Formula & Symmetry & System & Functional & Remark & Result \\
\hline
SrCd2Ga2 & I4/mmm & r2SCAN structure & LAK & - & mean Fermi velocity 9.65 ×10⁵ m/s \\
a-Si$_3$N$_4$ with an areal density of 4.3 per nm² for NH$_2$ and 4.3 per nm² for NH & - & MoCl5 adsorbed on a full inhibitor layer of methanesulfonic acid (bound by MeSO3H + NH2* → CH3SO3* + NH3; 3.4 per nm²), less one molecule per cell,, simulation cell cross-section 1.16 nm² & r2SCAN+rVV10 & one patch of a glass that a learned potential made; the slab has a lower form & shortest distance from the molecule's Cl to the surface's H 2.52 Å; shortest distance from the molecule's Mo to an inhibitor's O 2.22 Å; height of the precursor's Mo above the undisturbed layer's top heavy atom 0.5 Å; net Bader charge of the adsorbed molecule -0.13 e \\
pristine copper (111) substrate & - & C atom (in C2H6ClSi; bonded to 3 H and Si; one of 2 alike) of reacted SiMe2Cl2 (split into C2H6ClSi (on Cu) and Cl (on Cu)), 1.14 nm⁻² coverage & PBEsol ΔSCF on r2SCAN+rVV10 geometries & its lab check passed, but had no case like this; other products may be lower & core-level C 1s binding energy (from the Fermi level, calibrated to one measured line) 283.69 eV \\
monoclinic HfO$_2$ & - & complex formed by a tin dopant on a hafnium site and a magnesium dopant on a hafnium site, charge state 0 & r²SCAN & such values missed their lab check & initial-state O 1s binding-energy shift from the perfect crystal (one atom 3.0 Å from the defect's centre, the higher in value of 2 sorts there) 0.54 eV; initial-state O 1s binding-energy shift from the perfect crystal (one atom 3.1 Å from the defect's centre, the lower in value of 2 sorts there) 0.00 eV; initial-state O 1s binding-energy shift from the perfect crystal (one atom 3.1 Å from the defect's centre, the higher in value of 2 sorts there) 2.35 eV; initial-state O 1s binding-energy shift from the perfect crystal (one atom 3.2 Å from the defect's centre) -0.49 eV; initial-state O 1s binding-energy shift from the perfect crystal (one atom 3.8 Å from the defect's centre) 0.37 eV; initial-state O 1s binding-energy shift from the perfect crystal (one atom 3.9 Å from the defect's centre) -0.31 eV \\